Calculated properties

compound & method & remark & energy of the quartet relative to the doublet [kJ/mol] \\
\hline
gaseous Ir(PH2)F5 & r2SCAN-D4//ωB97X-D3(BJ) & spin-contaminated; a ground state's spin is unsure; a species has a lower, rearranged form; strong spin-orbit coupling is left out & -6.1 \\
gaseous Ir(OOH)F5 & PW6B95-D3(BJ)//ωB97X-D3(BJ) & spin-contaminated; strong spin-orbit coupling is left out & 13.3 \\